Cs2NiO3 (Cmcm) by r²SCAN → mass density 4.65 g/cm3, E_hull (compound itself excluded from the hull) 63 meV atom⁻¹, cohesive energy Ec 3.64 eV atom⁻¹